With HSE06 hybrid DFT, we obtain for beryllium on the hafnium site (BeHf) in monoclinic HfO$_{2}$ (space group P2$_{1}$/c) (charge -1, spin 1/2, about C1 symmetry, nucleus: Hf with 7 O at 2.02 to 2.25 Å, 4.23 Å from the atom with the most spin) (remark: this charge is never the stable one; the isotropic part lacks core polarization) a smallest-magnitude principal value of the ¹⁷⁷Hf hyperfine tensor of 25.2 MHz, a ¹⁷⁷Hf A-tensor eigenvalue of intermediate magnitude of 25.4 MHz and a ¹⁷⁷Hf principal hyperfine coupling constant (largest in magnitude) of 40.2 MHz.